Computed values

With HSE06, we obtain for MgS2 [Pa-3] a calculated smallest valence-to-conduction band gap at the same k-point of 3.785 eV.
With PBEsol, we obtain for Al7NAs6 [R3] a calculated energy gap of 1.17 eV.
With rVV10, we obtain for ordered GeTe0.5Se1.5 [P-3m1] a ρ_calc of 5.771 g/cm3, an average distance from each atom to its closest neighbor of 2.777 angstrom, an a-axis length of 8.008 angstrom, a lattice parameter c of 5.282 angstrom and an average distance between Te and its 3 nearest neighbours of 2.903 angstrom.
With SCAN, we obtain for NaLiAg2HfS4 [P-42m] (biaxial ε∥ = -2%, (001) plane) a calculated energy gap of 2.10 eV.
With r2SCAN+D3(BJ), we obtain for HfTaSe2Te2 [P2/m] a ρ_calc of 8.176 g/cm3, an average distance from each atom to its closest neighbor of 2.683 angstrom, an a-axis length of 6.430 angstrom, a lattice parameter b of 3.695 angstrom, a lattice parameter c of 6.614 angstrom and a β angle of the conventional unit cell of 93.09 °.
With WC, we obtain for Co2NiCdN [P4/mmm] (lattice fixed to that of Co2NiZnN) a magnetic moment per atom of 0.34 μB per atom.
Calculations on BaPtGa3 [I4mm] with r2SCAN yield a ρλ figure of merit for c-axis transport of 22.30 10⁻¹⁶ Ω m².
With HSE06, we obtain for K2EuCdBiSb [I212121] an average volume per atom of 37.5 Å³ per atom.
With HSE06, we obtain for GaIn4As3N2 [Imm2] an average volume per atom of 21.2 Å³ per atom.
Calculations on alpha-Ti (-1% [0001] uniaxial strain) with PBEsol yield a strain averaged over the two transverse directions of 0.312 %.
With r2SCAN+D3(BJ)-ATM, we obtain for Cs2PdH6 [Fm-3m] a formation energy per atom of -0.30 eV/atom.
Calculations on NaAcSbH [P-6m2] (+2% [0001] uniaxial strain) with HSE06 yield an a-axis length of 4.832 angstrom, a lattice parameter c of 4.720 angstrom, a ρ_calc of 6.486 g/cm3, an average distance from each atom to its closest neighbor of 2.575 angstrom, a d_min(Sb–first shell) of 2.790 angstrom and a maximum distance from Sb to its first-shell neighbors of 2.790 angstrom.